Compound, Space group, Method, Result
LaYO2(O2), Cm, r2SCAN meta-GGA, stiffness coefficient c11 198 GPa; stiffness coefficient c12 127 GPa; stiffness coefficient c13 97.1 GPa; stiffness coefficient c22 211 GPa; stiffness coefficient c23 108 GPa; stiffness coefficient c33 202 GPa
Ca2Ni2Zn15, R-3m, r2SCAN meta-GGA, electronic DOS at the Fermi energy 0.30 per eV per atom
ScRuIrGa, Pmmm, r2SCAN meta-GGA, bulk modulus K 198 GPa
Pt3In2Sb, Cmcm, r2SCAN meta-GGA, absorption cross section per unit volume of a small sphere in water from 400 to 700 nm 19 μm²/μm³; absorption cross section per unit volume of a small sphere in water from 700 to 1350 nm 5.9 μm²/μm³